Computed values

According to PBEsol, InAl5As6 (C222) (remark: doubtful) has a mean electron effective mass of 0.32 m_e.
At the evGW@r²SCAN level, Cd2P2O7 (C2/m) shows a calculated smallest direct gap of 7.112 eV.
According to HSE06+D3(BJ), WMo3S8 (P-6m2) has a lowest optical phonon at the zone centre (negative if imaginary) of 26.37 cm⁻¹.
At the HSE12 level, MgTe (R-3m) shows a calculated band gap of 3.04 eV. Experiment gives MgTe (zincblende, F-43m) a band gap of 3.4 eV (direct, low temperature).